MnFeS2 in P-4m2 by rVV10 (remark: doubtful) => lattice constant a 3.758 Å, lattice constant c 5.094 Å, density 4.036 g/cm³, mean distance to the nearest neighbour 2.277 Å, mean spacing of the layers 5.094 Å